Calculated properties

We ran DFT (r2SCAN) on the (01-1) surface of La7Ta3W4O30 (P-1) and found that its surface energy σ is 0.60 J/m^2.
We ran hybrid DFT (HSE06) on CsCaCO3F (P-62m) and found that its computed smallest direct gap is 6.38 eV.
When Ga2Nd2Ge (Cmcm) is calculated with r2SCAN, for the best-conducting or the mean polarisation (remark: above a zero of ε1 at 1.10 eV that is too damped to count), the Epl of the lowest plasmon mode (best-conducting or average polarization) is 13.92 eV.
We ran r2SCAN+U on BaMn2P2O8 (R-3) and found that its largest local moment is 4.22 μB, its net magnetization is 0.00 T and its E(lowest non-FM order) − E(FM) is -77 meV per magnetic atom.
We ran r2SCAN+rVV10 on Zn2Pt3Li4 (Cccm) and found that its magnetic moment per atom is 0.00 μ_B/atom.
We ran phonons alone in r2SCAN, at 300 K on Ti3Y5N8 (R-3m) and found that its r2SCAN electron mean free path at room temperature, including any spin-orbit correction is 3.5 nm and its r2SCAN electron-phonon resistivity at room temperature, SOC-corrected where applicable is 41.46 μΩ·cm.
When ZnCd4S5 (R3m) is calculated with DFT (r2SCAN), the ρ_calc is 4.64 g/cm³, the ΔE vs. competing phases is 24 meV per atom and the E_coh per atom is 2.87 eV atom⁻¹.
When Ga2Ir3Sr (P6/mmm) is calculated with DFT (r2SCAN), the ρ_calc is 12.55 g/cm³, the ΔE vs. competing phases is 12 meV per atom, the E_coh per atom is 5.34 eV atom⁻¹ and the DOS(EF) is 0.55 per eV per atom.